DFT results

When PbZn11P4I12 (Pm) is calculated with r2SCAN with spin-orbit coupling, the r2SCAN spin splitting at the valence band maximum is 109 meV, the valence-band-edge Rashba constant calculated with r²SCAN is 0.74 eV Å, the r²SCAN VB-edge uniaxial spin fraction is 99 %, the overall single-axis fraction of the VBM spin texture (r2SCAN) is 99 % and the r2SCAN spin splitting at the conduction band minimum is 44 meV. When ThTiBr4Cl4 (I-4) is calculated with r2SCAN with spin-orbit coupling, the r2SCAN spin splitting at the valence band maximum is 37 meV, the r2SCAN spin splitting at the conduction band minimum is 0.000 meV and the valley splitting at the valence band maximum (r2SCAN) is 37 meV. We ran r2SCAN with spin-orbit coupling on Bi2SnSe4 (R3m) and found that its r2SCAN spin splitting at the valence band maximum is 25 meV, its r2SCAN spin splitting at the conduction band minimum is 25 meV, its Rashba coupling strength αR at the bottom of the conduction band in r2SCAN is 0.11 eV Å, its fraction of the CBM spin texture along a single axis (r2SCAN) is 50 % and its overall proportion of CBM spin polarization along one axis from r2SCAN is 50 %. When 4H-SnSe2 is calculated with r2SCAN with spin-orbit coupling, the r2SCAN spin splitting at the valence band maximum is 3 meV, the r2SCAN spin splitting at the conduction band minimum is 3 meV, the Rashba coupling strength αR at the bottom of the conduction band in r2SCAN is 0.16 eV Å, the fraction of the CBM spin texture along a single axis (r2SCAN) is 99 % and the valley splitting at the valence band maximum (r2SCAN) is 3 meV.